Calculated properties

According to r²SCAN+rVV10, rock-salt MgO with 1 Be for Mg in 16 formula units ((111) film at +1% biaxial strain, space group Cm) (remark: not checked against measurements) has a share of O in the valence band edge of 0.98, a share of O in the conduction band edge of 0.50, a share of Mg in the conduction band edge of 0.44 and a share of Be in the conduction band edge of 0.06.
According to PBE0-D3(BJ) on r²SCAN+rVV10 geometries, the reaction Si-N + H2O → Si-OH + H-N of one molecule with one Si-N bond in a-Si2N2O (on average for 3 bonds taken as representative) (remark: the same calculation in r2SCAN+rVV10 missed its lab check on reaction energies; a learned potential made the glass; at some sites the attacked bond doesn't fully break) has a reaction energy (from the free gas and the empty glass, negative if favourable) of 0.83 eV.
At the LAK on r²SCAN geometries level, a Zn atom (neighbours O at 1.93, 1.96, 1.96 and 2.06 Å; nearest metal Zn at 2.63 Å; 2.61 Å from the defect) at interstitial H (charge +1; as a hydroxyl; nearest metals Zn at 2.4 Å, Zn at 2.5 Å, Zn at 2.6 Å, In at 2.7 Å and Zn at 2.8 Å) in amorphous ternary oxide containing indium and zinc in a mole ratio of 1 to 3 (remark: such values missed their lab check; a learned potential made the glass; includes a lasting rearrangement of the glass) shows a quadrupole coupling C_Q of ⁶⁷Zn of 26.0 MHz and a field-gradient asymmetry η of 0.59.
At the a mean-field microkinetic model on rev-vdW-DF2 (worse than guessing on published processes) level, the three-pulse thermal ALD process for NiAl with NiCl2 first, AlI3 second and H2 third on Al- and Ni-co-terminated NiAl(110) (doses: 10 Pa for 2 s then 100 Pa for 10 s then 100 Pa for 10 s, with 5 s purges) (remark: this model missed its lab check; growth from the precursor alone may be false; no growth of NiAl; that may be false, as this functional puts deposition too far uphill; not yet steady; growth may be false, as a reactant would probably just condense) shows a net Al growth per cycle (100 °C) of 0.00 atoms/nm² and a net Ni growth per cycle (100 °C) of 0.080 atoms/nm².